Simulation summary

compound, case, theory, ground-state q_Bader(C) [e]
c-boron nitride, "C_B–Hᵢ complex, charge -2, atom: C with 1 H at 1.03 Å, 2 N at 1.47 Å and 1 B at 1.59 Å, part of the defect", r2SCAN, -0.03